Calculated properties

## TaO<sub>2</sub> (P4<sub>2</sub>/mnm), constrained to the VO<sub>2</sub> lattice
r2SCAN meta-GGA results
mean NN distance: 1.873 angstrom
mean Ta-site bond distance (CN = 6): 1.922 angstrom